Simulation summary

Co2NiAl4 (R3m), (11-20) surface, 5.4 Å film
functional: DFT (PBEsol)
density of states within about 0.2 eV of the Fermi level: 0.815 states/eV per atom
spin polarisation near the Fermi level: -28.93 %
largest spin moment on one atom: 0.992 μB

AuIn2SnBi(11-20) surface (P3m1), thickness t = 9.0 Å
functional: DFT (PBEsol)
remark: doubtful
density of states within about 0.2 eV of the Fermi level: 0.431 states/eV per atom

CdSn2Te3 (I4/mmm)
functional: r2SCAN meta-GGA
density of states within about 0.2 eV of the Fermi level: 0.158 states/eV per atom

NbAu (P4/mmm), (110) surface, 10.0 Å film
functional: DFT (PBEsol)
density of states within about 0.2 eV of the Fermi level: 0.766 states/eV per atom